DFT results

r²SCAN run on Sc2InYN4 (P2/m) finished: mean atomic volume = 12.5 A^3/atom
PBEsol run on Al4AsN3 (P3m1) finished: mean atomic volume = 13.1 A^3/atom
r²SCAN run on MgGeP2 (P-4m2), -1.5% uniaxial strain along [100] finished: mean atomic volume = 21.7 A^3/atom
rVV10 run on Mo4S3SeTe4 (P3m1) finished: mean atomic volume = 22.4 A^3/atom
PBEsol run on GeSi3 (P-4m2), at 0.5 GPa finished: mean atomic volume = 20.5 A^3/atom
PET-OMat-S (machine-learned potential) run on NdOs2Al2B (P4/mmm) finished: mean atomic volume = 16.6 A^3/atom
HSE06 run on PdAuAgIn (I-4m2), -3.6% biaxial strain in the (100) plane finished: mean atomic volume = 17.1 A^3/atom
PBEsol run on ZrGaAl2 (I4/mmm) finished: mean atomic volume = 17.2 A^3/atom
r2SCAN+D4 run on SbAsN6 (R3) finished: mean atomic volume = 11.6 A^3/atom
CHGNet 0.3.0 (machine-learned potential) run on Pt4AgTiCu4 (Pmmm) finished: mean atomic volume = 14.5 A^3/atom
r2SCAN+SOC run on YCu3Ge (P4mm) finished: mean atomic volume = 16.3 A^3/atom
r²SCAN run on Sr2LaNbO6 (I4/m) finished: mean atomic volume = 15.2 A^3/atom